DFT results

Formula & Space group & System & Theory & Result & observed \\
\hline
Ni-Ir-Zn compound NiIr$_2$Zn & P4/mmm, tetragonal & - & r2SCAN & net magnetization 0.00 μB per atom & - \\
palladium zinc phosphide (Pd$_8$Zn$_2$P) & P4/mmm, tetragonal & - & r2SCAN & ΔH$_f$ -0.43 eV per atom & - \\
AlSb with 10^19.3 beryllium dopant atoms per cubic centimetre, synthesized at 900 °C with the anion share set to 1 & - & - & VASP (PBEsol with hybrid band edges) & common logarithm of the number of holes per cubic centimeter 19.28; supersaturation of the dopant -0.152 eV & - \\
strontium nickel gallium oxide (Sr$_6$Ni$_4$Ga$_2$O$_{17}$) & P$\bar{6}$m2, hexagonal & NM calculation & r²SCAN+U & ΔH$_f$ -2.07 eV per atom & - \\
Pt-Ga-Sn compound Pt$_2$GaSn$_2$ & P$\bar{3}$m1, trigonal & - & r2SCAN & theoretical band gap E$_g$ 0.00 eV & - \\
CaZn2As2 & P-3m1 & - & r²SCAN+rVV10 & theoretical density 5.19 g/cm^3; E$_{compound}$ − E$_{competing}$ phases -96 meV atom⁻¹; cohesive energy of the solid 3.14 eV per atom & density 5.06 g/cm³ (CaAl2Si2 type, X-ray density, X-ray diffraction) \\
lithium magnesium technetium hydride (LiMg$_2$TcH$_6$) & R$\bar{3}$, rhombohedral & NM calculation & r2SCAN & theoretical density 3.26 g/cm^3; cohesive energy of the solid 2.88 eV per atom & - \\
A15 trimolybdenum silicide & - & (111) face & r2SCAN & surface energy 3.12 J/m² & - \\